First-principles data

OH-terminated α-cristobalite SiO2(101) bearing 4.9 single Si–OH groups per square nanometer, C atom (in C10H24MoN3; bonded to N and 3 C; one of 2 alike) of the adsorbed product of the step O-H* + Mo(NtBu)2(NMe2)2 → O-Mo(NtBu)2(NMe2)* + HNMe2, at a coverage of 0.61/nm² by r2SCAN ΔSCF on r2SCAN+rVV10 geometries (remark: its lab check passed, but had no case like this; the product may have lower forms) => carbon 1s ionisation energy referred to the adsorbate-free surface's vacuum level after calibration against a single measured line 291.23 eV